According to DFT-PBEsol, In2GaP2As (Imm2, no. 44) has a formation energy of -0.25 eV/atom.